[DFT-PBEsol] θ-Al2Cu [I4/mcm]: formation enthalpy = -0.18 eV/atom [experiment: formation enthalpy = -9.75 kcal/mol (298 K)]